DFT results

- PtInGa (space group F-43m): DFT (r2SCAN) modulus of rigidity 24 GPa, elastic modulus (E) 68 GPa
- MnSi6C5N2 (space group Pnnm): DFT (r2SCAN) total magnetic moment per atom 0.00 μ_B/atom
- Ir₃Zn₂Al intermetallic (space group #164): DFT (PBEsol) volume 13.3 Å^3/atom
- nitryl hexafluoroantimonate ((NO₂)SbF₆) (space group #65): HSE06 with spin-orbit coupling valley splitting at the valence band maximum (HSE06) 0.000 meV, Rashba contribution to the spin texture at the conduction band edge (HSE06) 0.00 %, HSE06 Rashba fraction of the VBM spin texture 0.00 %
- bismuth ruthenium iridium oxide (Bi₄Ru₃IrO₁₄) (space group #166): DFT (r2SCAN) largest local moment 0.97 μB, saturation magnetization 0.00 T, magnitude of the spin polarisation P at the Fermi energy 0.00 %, energy gain of the FM state over the most stable alternative spin configuration -75 meV per magnetic atom
- wurtzite lithium bromide: DFT (r2SCAN) hydrostatic piezoelectric charge coefficient 0.3 pC/N, lowest principal piezoelectric d coefficient (E ∥ polar axis) -8.0 pC/N, largest shear piezoelectric strain constant 22.1 pC/N, max. thickness-shear k² 8.8 %
- Ac₃Os intermetallic (space group #182): isotropic Eliashberg theory in r²SCAN Tc obtained from the isotropic Eliashberg equations with the r²SCAN functional 0.3 K
- Ti4CN3 (space group Pm-3m): DFT (r2SCAN) volume 9.6 Å^3/atom
- TaPt₃ intermetallic (space group #59): DFT (r2SCAN) enthalpy of formation -0.76 eV/atom
- Ac2PdHg (space group Fm-3m): DFT (r2SCAN) enthalpy of formation -0.61 eV/atom
- ordered Ga₀.₂₅Al₀.₇₅N (space group #186), temperature: 300: DFT (r2SCAN) largest principal value of the r2SCAN BTE lattice thermal conductivity tensor at 300 K 132.45 W/m-K, isotopically pure average lattice thermal conductivity at 300 K (r2SCAN, BTE) 134.26 W/m-K, 4ph scattering rate Γ_4ph normalised by the total rate for heat-carrying modes at 300 K (BTE with r2SCAN force constants) 1.7 %, phonon MFP at 50% of cumulative κL at 300 K from the Boltzmann transport equation with r2SCAN 527.7 nm, lattice thermal conductivity κa at 300 K from r2SCAN BTE calculations 127.22 W/m-K, phonon thermal conductivity along b at 300 K from r²SCAN Boltzmann transport calculations 127.22 W/m-K
- silver indium disulfide (AgInS₂) (space group #160), element: Ag: r²SCAN+rVV10, harmonic r2SCAN-calculated lowest optical vibrational frequency at Γ (minus sign for imaginary modes) 15 cm-1, r2SCAN wavenumber of the highest optical mode at Γ excluding the non-analytical term 345 cm-1, r2SCAN minimum phonon frequency ω_min over cell-doubling modes (< 0 if imaginary) -8 cm-1, r²SCAN minimum phonon frequency (negative if imaginary, otherwise set to 0) -12 cm-1, highest r2SCAN phonon frequency 355 cm-1